## orthorhombic IrNiSi2 (Pmn21), (100) surface, film 5.2 angstroms in thickness
PBE results
calculated VBM–CBM gap: 0.00 eV